Q: What does r2SCAN give for an Al–Si defect pair (Al$_{\mathrm{Si}}$–Si$_{\mathrm{N}}$) in beta-trisilicon tetranitride (q = +2, N site (3 × Si, 1.73 Å))?
A: The Bader charge of N (mean over 2 atoms 3.0 Å from the defect's centre) is -2.33 e, the Bader charge of Si (one atom 3.1 Å from the defect's centre, the lower in value of 2 sorts there) is 2.57 e, the Bader charge of Si (one atom 3.1 Å from the defect's centre, the higher in value of 2 sorts there) is 3.09 e, the Bader charge of Si (one atom 3.2 Å from the defect's centre, the lower in value of 2 sorts there) is 2.83 e, the Bader charge of Si (one atom 3.2 Å from the defect's centre, the higher in value of 2 sorts there) is 3.07 e and the Bader charge of Si (one atom 3.3 Å from the defect's centre) is 3.08 e.

Task: estimate the r2SCAN result for a F–F defect pair (F$_{\mathrm{N}}$–F$_{\mathrm{N}}$) in gallium(III) nitride (charge state 0).
Answer: Bader charge of N (one atom 2.7 Å from the defect's centre) -1.59 e, Bader charge of N (one atom 3.1 Å from the defect's centre) -1.62 e, Bader charge of Ga (one atom 3.4 Å from the defect's centre, the lower in value of 2 sorts there) 1.05 e, Bader charge of Ga (one atom 3.4 Å from the defect's centre, the higher in value of 2 sorts there) 1.28 e, Bader charge of N (mean over 2 atoms 3.4 Å from the defect's centre) -1.60 e and Bader charge of N (one atom 4.0 Å from the defect's centre) -1.60 e

Q: What does r²SCAN on r²SCAN+rVV10 geometries give for an N atom (in C12H33N4Ti; bonded to 2 C and Ti; N-C 1.45 to 1.46 Å, N-Ti 1.98 Å) of reacted Ti(NEtMe)4 (turned into C12H33N4Ti (with H from the slab, on O)) on (101)-oriented α-cristobalite SiO$_{2}$ with a single-silanol surface concentration of 4.9 × 10¹⁴ cm⁻² (at a coverage of 0.61/nm²) (remark: other products may be lower)?
A: The Bader charge of N (ground state) is -1.21 e, the Bader charge of N (with the core hole, counting its charge) is -1.18 e and the adsorbate's gain of Bader electrons with the core hole (which overstates the charge transfer) is 0.13.

Task: estimate the r2SCAN result for a H–N defect pair (H$_{\mathrm{i}}$–N$_{\mathrm{i}}$) in aluminium nitride (charge state 0).
Answer: Bader charge of N (one atom 2.5 Å from the defect's centre) -2.37 e, Bader charge of N (mean over 2 atoms 2.6 Å from the defect's centre) -2.38 e, Bader charge of Al (one atom 2.6 Å from the defect's centre) 2.40 e, Bader charge of Al (one atom 2.8 Å from the defect's centre) 2.40 e, Bader charge of Al (one atom 3.0 Å from the defect's centre) 2.40 e and Bader charge of Al (one atom 3.1 Å from the defect's centre) 2.40 e

Q: What does r²SCAN on r²SCAN+rVV10 geometries give for an N atom (bonded to 3 H, and to Ru of the surface) of intact adsorbed NH3 on Ru(0001)-(2×2) with 0.25 ML of O in hcp sites (at a coverage of 0.99/nm²)?
A: The Bader charge of N (ground state) is -1.19 e, the Bader charge of N (with the core hole, counting its charge) is -1.32 e and the adsorbate's gain of Bader electrons with the core hole (which overstates the charge transfer) is 0.36.

Task: estimate the r²SCAN on r²SCAN+rVV10 geometries result for an N atom (in C6H18HfN3; bonded to 2 C and Hf) of the adsorbed product of the step O-H* + HfCp(NMe2)3 → O-Hf(NMe2)3* + CpH on hydroxylated monoclinic HfO$_{2}$(-111) surface (2.3 terminal OH/nm², 2.3 bridging OH/nm²) (at a coverage of 0.76/nm²) (remark: the product may have lower forms).
Answer: Bader charge of N (ground state) -1.30 e, Bader charge of N (with the core hole, counting its charge) -1.20 e and adsorbate's gain of Bader electrons with the core hole (which overstates the charge transfer) 0.20